DFT results

According to DFT (r2SCAN), Ba2Mg6CuZn (Fm-3m) has an Im ε_inter at ħω = 3 eV of 9.8 and an Im ε_inter at ħω = 5 eV of 2.2.
According to r²SCAN+rVV10, 1T-PdSe2 has an Im ε_inter at ħω = 3 eV of 8.5 and an Im ε_inter at ħω = 5 eV of 2.4.
According to DFT (r2SCAN), Zr9Mo4Ru (P6_3/mmc) has an Im ε_inter at ħω = 0.5 eV of 127, an Im ε_inter at ħω = 0.75 eV of 74, an Im ε_inter at ħω = 1 eV of 56, an Im ε_inter at ħω = 1.25 eV of 43, an Im ε_inter at ħω = 1.5 eV of 36 and an Im ε_inter at ħω = 2 eV of 28.
According to DFT (r2SCAN), Dy5Ge3B (P6_3/mcm) has an Im ε_inter at ħω = 3 eV of 12 and an Im ε_inter at ħω = 5 eV of 9.6.
At the DFT (r2SCAN) level, La2Ni4As3P (P-4m2) shows an Im ε_inter at ħω = 3 eV of 11 and an Im ε_inter at ħω = 5 eV of 8.5.
At the DFT (r2SCAN) level, ZrNiIr (P6_3/mmc) shows an Im ε_inter at ħω = 0.5 eV of 44, an Im ε_inter at ħω = 0.75 eV of 28, an Im ε_inter at ħω = 1 eV of 18, an Im ε_inter at ħω = 1.25 eV of 19, an Im ε_inter at ħω = 1.5 eV of 26 and an Im ε_inter at ħω = 2 eV of 24.
According to DFT (r2SCAN), ordered Hf0.5Zr0.5Ni3 (P6_3/mmc) has an Im ε_inter at ħω = 0.5 eV of 11, an Im ε_inter at ħω = 0.75 eV of 19, an Im ε_inter at ħω = 1 eV of 22, an Im ε_inter at ħω = 1.25 eV of 28, an Im ε_inter at ħω = 1.5 eV of 32 and an Im ε_inter at ħω = 2 eV of 38.
At the DFT (r2SCAN) level, Pd2Tl (Pnma) shows an Im ε_inter at ħω = 3 eV of 9.7 and an Im ε_inter at ħω = 5 eV of 6.7.
At the DFT (r2SCAN) level, La2MgAg3 (P-3m1) shows an Im ε_inter at ħω = 0.5 eV of 85, an Im ε_inter at ħω = 0.75 eV of 51, an Im ε_inter at ħω = 1 eV of 28, an Im ε_inter at ħω = 1.25 eV of 23, an Im ε_inter at ħω = 1.5 eV of 19 and an Im ε_inter at ħω = 2 eV of 13.
According to DFT (r2SCAN), Ta4NiP (I422) has an Im ε_inter at ħω = 0.5 eV of 37, an Im ε_inter at ħω = 0.75 eV of 46, an Im ε_inter at ħω = 1 eV of 40, an Im ε_inter at ħω = 1.25 eV of 38, an Im ε_inter at ħω = 1.5 eV of 32 and an Im ε_inter at ħω = 2 eV of 20.
According to DFT (r2SCAN), Mn3FeIr4 (Pmmm) has an Im ε_inter at ħω = 0.5 eV of 42, an Im ε_inter at ħω = 0.75 eV of 34, an Im ε_inter at ħω = 1 eV of 32, an Im ε_inter at ħω = 1.25 eV of 37, an Im ε_inter at ħω = 1.5 eV of 41 and an Im ε_inter at ħω = 2 eV of 47.
At the DFT (r2SCAN) level, Pt2CuB (Cmcm) shows an Im ε_inter at ħω = 0.5 eV of 53, an Im ε_inter at ħω = 0.75 eV of 40, an Im ε_inter at ħω = 1 eV of 35, an Im ε_inter at ħω = 1.25 eV of 26, an Im ε_inter at ħω = 1.5 eV of 18 and an Im ε_inter at ħω = 2 eV of 27.
At the DFT (r2SCAN) level, Mg3ZrRh4 (P4/mmm) shows an Im ε_inter at ħω = 0.5 eV of 36, an Im ε_inter at ħω = 0.75 eV of 48, an Im ε_inter at ħω = 1 eV of 27, an Im ε_inter at ħω = 1.25 eV of 20, an Im ε_inter at ħω = 1.5 eV of 23 and an Im ε_inter at ħω = 2 eV of 20.
At the DFT (r2SCAN) level, Ti2MoNi (P4/mmm) shows an Im ε_inter at ħω = 3 eV of 18 and an Im ε_inter at ħω = 5 eV of 10.
At the DFT (r2SCAN) level, Li4RhIrGa2 (P-4m2) shows an Im ε_inter at ħω = 3 eV of 7.9 and an Im ε_inter at ħω = 5 eV of 3.3.
According to DFT (r2SCAN), Co2RuIr2 (P-3m1) has an Im ε_inter at ħω = 3 eV of 19 and an Im ε_inter at ħω = 5 eV of 6.6.
At the r²SCAN+rVV10 level, Sr4AlBi4 (P42/nmc) shows an Im ε_inter at ħω = 0.5 eV of 20, an Im ε_inter at ħω = 0.75 eV of 8.5, an Im ε_inter at ħω = 1 eV of 6.1, an Im ε_inter at ħω = 1.25 eV of 2.3, an Im ε_inter at ħω = 1.5 eV of 3.1 and an Im ε_inter at ħω = 2 eV of 5.2.
According to r²SCAN+rVV10, CaCuBi (P6_3/mmc) has an Im ε_inter at ħω = 0.5 eV of 1.5, an Im ε_inter at ħω = 0.75 eV of 2.4, an Im ε_inter at ħω = 1 eV of 4.1, an Im ε_inter at ħω = 1.25 eV of 6.2, an Im ε_inter at ħω = 1.5 eV of 6.8 and an Im ε_inter at ħω = 2 eV of 28.
According to r²SCAN+rVV10, Sr2LaYS4 (P2/m) has an Im ε_inter at ħω = 0.5 eV of 2.0, an Im ε_inter at ħω = 0.75 eV of 6.0, an Im ε_inter at ħω = 1 eV of 4.4, an Im ε_inter at ħω = 1.25 eV of 1.9, an Im ε_inter at ħω = 1.5 eV of 1.0 and an Im ε_inter at ħω = 2 eV of 1.0.
According to DFT (r2SCAN), Ca2AuZn2As3 (P6_3/mmc) has an Im ε_inter at ħω = 3 eV of 16 and an Im ε_inter at ħω = 5 eV of 8.5.
According to DFT (r2SCAN), Ag4In2Al (Cm) has an Im ε_inter at ħω = 3 eV of 6.5 and an Im ε_inter at ħω = 5 eV of 2.6.
According to DFT (r2SCAN), Sc3TaNb2C6 (C2/m) has an Im ε_inter at ħω = 0.5 eV of 29, an Im ε_inter at ħω = 0.75 eV of 34, an Im ε_inter at ħω = 1 eV of 27, an Im ε_inter at ħω = 1.25 eV of 22, an Im ε_inter at ħω = 1.5 eV of 19 and an Im ε_inter at ħω = 2 eV of 16.
At the DFT (r2SCAN) level, Ba2SbO2Se2 (I4/mmm) shows an Im ε_inter at ħω = 3 eV of 3.7 and an Im ε_inter at ħω = 5 eV of 7.2.
According to DFT (r2SCAN), G-phase Mg6Ni16Si7 has an Im ε_inter at ħω = 3 eV of 8.4 and an Im ε_inter at ħω = 5 eV of 7.2.